We ran r2SCAN broken-symmetry total energies on 3C-SiC:NV⁻ (1.1% C-13, 4.7% Si-29) at an applied strain of (+0.8, +0.8, 0)% and found that its triplet-to-singlet excitation energy is 0.19 eV.